{"compound": "beta-Ga2O3", "space_group": "C2/m", "system": "Ca on Ga's site next to Zr on Ga's site, charge +1, spin 1/2, on the Ga site with 6 O at a mean 2.00 Å and the Ga site with 6 O at a mean 2.00 Å, about C1 symmetry, nucleus: Ga with 6 O at 1.93 to 2.07 Å, 2.07 Å from the atom with the most spin", "method": "HSE06 hybrid DFT", "remark": "the isotropic part lacks core polarization", "⁶⁹Ga principal hyperfine coupling constant (smallest in magnitude) [MHz]": -42.8, "gallium-69 hyperfine parameter along the principal axis of second-strongest coupling [MHz]": -43.8, "gallium-69 hyperfine parameter along the principal axis of strongest coupling [MHz]": -45.1}
{"compound": "InGaZnO4", "space_group": "P2/m, #10", "system": "complex of Zn-site Li and a F interstitial defect, Ga and Zn ordered in rows, charge +1, spin 3/2, about C1 symmetry, nucleus: Ga with 5 O at 1.85 to 2.07 Å, 4.31 Å from the atom with the most spin", "method": "HSE06 hybrid DFT", "remark": "the isotropic part lacks core polarization", "⁶⁹Ga principal hyperfine coupling constant (smallest in magnitude) [MHz]": -36.8, "gallium-69 hyperfine parameter along the principal axis of second-strongest coupling [MHz]": -38.1, "gallium-69 hyperfine parameter along the principal axis of strongest coupling [MHz]": -40.5}